DFT results

r2SCAN+rVV10 run on Sn3Zn2SeSTe3 in Cm finished: E_form = -0.38 eV/atom
DFT (r2SCAN) run on MoHfSi2C4 in P3m1, -1% (0001) biaxial strain finished: average volume per atom = 12.2 Å³/atom
sX-LDA run on Zn2HgCdS4 in Cm finished: calculated bandgap energy = 1.72 eV
DFT-LDA run on KPtO6I in P312 (remark: without LO-TO splitting) finished: highest Γ-point phonon frequency = 658 cm⁻¹
hybrid DFT (HSE06) run on ZnCu2GeS3Te in Cm, under +4.5% shear between [001] and [010] finished: min. optical phonon freq. at Γ (imag. as negative) = 70.58 cm⁻¹
PET-OMat-S (machine-learned potential) run on CuCdBa in P-6m2 finished: average volume per atom = 30.3 Å³/atom
DFT (r2SCAN) run on Ga4InAs2Sb3 in R3m finished: DOS near EF (about ±0.2 eV) = 0.025 states/eV per atom
hybrid DFT (HSE06) run on Ga5Al3Sb8 in Amm2 finished: average volume per atom = 29.1 Å³/atom
hybrid DFT (HSE06) run on Hf2CN4 in P-3m1, +2% strain along the [0001] axis, no transverse cell relaxation finished: calculated bandgap energy = 3.46 eV
optPBE-vdW run on CaSnTeO6 in P312 finished: min. optical phonon freq. at Γ (imag. as negative) = 118.9 cm⁻¹
DFT (PBEsol) run on Ru3W5 in Pm (remark: without LO-TO splitting) finished: highest Γ-point phonon frequency = 261 cm⁻¹
DFT-LDA run on Sr2Ge in Fm-3m finished: G_VRH = 18.36 GPa, aggregate Young's modulus Y (VRH) = 46.34 GPa, elastic modulus C11 = 67.89 GPa, elastic modulus C12 = 14.78 GPa, elastic modulus C44 = 14.28 GPa
DFT (r2SCAN) run on half-Heusler IrTiAs in F-43m finished: hole effective mass (harmonic mean over directions) = 0.401 m_e
WC run on BiYNa2Te4 in P2/m, -1% (100) biaxial strain finished: E(ε) − E(0) = 1.015 meV per atom, average in-plane normal stress (+ tensile, − compressive) = -0.505 GPa
DFT (PBEsol) run on K2Ag2ThS4 in C2/m, -0.8% uniaxial strain along [100] finished: min. optical phonon freq. at Γ (imag. as negative) = 62.14 cm⁻¹
DFT (PBEsol) run on Zn5HgMg2Se8 in P3m1, under uniaxial strain of -1.5% in the [11-20] direction (remark: without LO-TO splitting) finished: highest Γ-point phonon frequency = 333 cm⁻¹
HISS+SOC run on Cu7Ge in Fm-3m, under +2.25% shear between [110] and [001] finished: calculated bandgap energy = 0.00 eV
hybrid DFT (HSE06) run on CdY2Ag in P4/mmm finished: average volume per atom = 25.3 Å³/atom
hybrid DFT (HSE06) run on CaBa4Te5 in I4/mmm finished: calculated bandgap energy = 2.23 eV
DFT-LDA run on BiAg2AsO6 in C2 (remark: doubtful: it includes the strain energy of another functional's geometry) finished: E_form = -0.98 eV/atom
DFT (r2SCAN) run on Mg3Zr2TiN6 in C2/m finished: E_form = -1.57 eV/atom
WC run on Zn3Au2IrZr3 in P-62m finished: DOS near EF (about ±0.2 eV) = 0.657 states/eV per atom
GFN1-xTB (tight binding) run on Ga3InP3Sb in R3m, -0.5% (0001) biaxial strain finished: min. optical phonon freq. at Γ (imag. as negative) = 32.40 cm⁻¹
DFT (r2SCAN) run on MgCd4S2Se3 in R3m, -4.5% uniaxial strain along [0001] finished: a-axis lattice constant = 4.291 Å, c-axis length = 49.67 Å, crystal density = 4.873 g/cm^3, average distance from each atom to its closest neighbor = 2.558 Å, min. Mg–1NN distance = 2.534 Å, maximum first-shell Mg–neighbour separation r_max = 2.538 Å